DFT results

1. alpha-V2O5 (space group Pmmn), +3% biaxial strain in the (100) plane: r2SCAN+D3(BJ) energy relative to the unstrained structure 7.939 meV per atom, mean in-plane stress (negative in compression) 3.077 GPa
2. GaBNAs (space group P-6m2), -3% biaxial strain in the (0001) plane, other dimensions held: rev-vdW-DF2 energy relative to the unstrained structure 50.54 meV per atom, mean in-plane stress (negative in compression) -17.88 GPa
3. Al3P2As (space group I-4m2), +3% biaxial strain in the (001) plane, other dimensions held: DFT-r2SCAN energy relative to the unstrained structure 21.83 meV per atom, mean in-plane stress (negative in compression) 5.174 GPa
4. Ca2LaNbO6 (space group R3), +2% biaxial strain in the (0001) plane: MACE-MPA-0 (machine-learned potential) energy relative to the unstrained structure 7.990 meV per atom, mean in-plane stress (negative in compression) 4.273 GPa
5. CuZnAs (space group P63mc), +2.4% biaxial strain in the (11-20) plane, other dimensions held: HSE12s energy relative to the unstrained structure 9.603 meV per atom, mean in-plane stress (negative in compression) 3.269 GPa
6. B19 RhMo (space group Pmma), +2.4% uniaxial strain along [010]: DFT-PBEsol (remark: doubtful) energy relative to the unstrained structure 11.61 meV per atom
7. V-Mn-Al compound V2Mn3Al (space group Cmmm), +1.6% uniaxial strain along [100]: PET-OMat-S (machine-learned potential) energy relative to the unstrained structure 2.237 meV per atom, uniaxial stress (tension positive) 3.655 GPa
8. B2NP (space group I-42d), -1.2% biaxial strain in the (001) plane: GFN1-xTB (tight binding) energy relative to the unstrained structure 4.057 meV per atom, mean in-plane stress (negative in compression) -6.361 GPa
9. tetragonal MnN, +3% uniaxial strain along [110]: r2SCAN+rVV10 (remark: doubtful) energy relative to the unstrained structure 5.517 meV per atom
10. lithium oxide (LiO) (space group P42/mnm), -0.8% uniaxial strain along [100]: BLYP energy relative to the unstrained structure 0.056 meV per atom, uniaxial stress (tension positive) -0.112 GPa
11. wurtzite AlSb (space group P63mc), -2.25% biaxial strain in the (0001) plane, other dimensions held: DFT-r2SCAN energy relative to the unstrained structure 13.69 meV per atom, mean in-plane stress (negative in compression) -3.466 GPa
12. α-Ta, +2.4% uniaxial strain along [111]: PET-OMat-S (machine-learned potential) energy relative to the unstrained structure 3.678 meV per atom, uniaxial stress (tension positive) 2.821 GPa
13. SnGeSi (space group C2/m), -0.8% biaxial strain in the (100) plane: PET-OMAD-S (machine-learned potential) energy relative to the unstrained structure 1.160 meV per atom, mean in-plane stress (negative in compression) -0.931 GPa
14. fcc Pt, +3% uniaxial strain along [001]: PET-OMat-S (machine-learned potential) energy relative to the unstrained structure 3.921 meV per atom, uniaxial stress (tension positive) 2.770 GPa
15. infinite-layer CuCaO2, +1.6% biaxial strain in the (110) plane, other dimensions held: PET-OMat-S (machine-learned potential) energy relative to the unstrained structure 5.300 meV per atom, mean in-plane stress (negative in compression) 4.198 GPa
16. tausonite (TiSrO3), +3.38% shear strain between [110] and [001]: rigid-ion Morse (force field) energy relative to the unstrained structure 5.421 meV per atom, shear stress τ 4.259 GPa
17. Al2Se2Te (space group I41md), -4.5% uniaxial strain along [100], other dimensions held: rSCAN energy relative to the unstrained structure 13.07 meV per atom, uniaxial stress (tension positive) -3.173 GPa
18. Hg4CdSeTe4 (space group R3m), +4.5% biaxial strain in the (11-20) plane: HSE12s energy relative to the unstrained structure 30.02 meV per atom, mean in-plane stress (negative in compression) 2.890 GPa
19. Sn2Be2P3As (space group C2), -2.4% biaxial strain in the (001) plane: DFT-PBEsol energy relative to the unstrained structure 11.13 meV per atom, mean in-plane stress (negative in compression) -3.781 GPa
20. InGaZnO4 (space group R3m), +0.5% biaxial strain in the (10-10) plane: DFT-r2SCAN energy relative to the unstrained structure 0.409 meV per atom, mean in-plane stress (negative in compression) 1.222 GPa
21. B4PAsSb2 (space group I-42m), +1.5% biaxial strain in the (001) plane: SevenNet-l3i5 (machine-learned potential) energy relative to the unstrained structure 4.476 meV per atom, mean in-plane stress (negative in compression) 3.112 GPa
22. indium gallium aluminum arsenide (InGa2Al3As6) (space group P3m1), +4.5% biaxial strain in the (0001) plane: PBEsol+D3(BJ) energy relative to the unstrained structure 42.57 meV per atom, mean in-plane stress (negative in compression) 6.140 GPa
23. Ru-Co-Ni-Al compound RuCoNiAl3 (space group P4mm), +2% biaxial strain in the (110) plane: MACE-MPA-0 (machine-learned potential) energy relative to the unstrained structure 10.36 meV per atom, mean in-plane stress (negative in compression) 6.327 GPa
24. Sn3Ge8Pb (space group P3m1), -2.25% biaxial strain in the (11-20) plane: DFT-PBEsol energy relative to the unstrained structure 7.803 meV per atom, mean in-plane stress (negative in compression) -2.167 GPa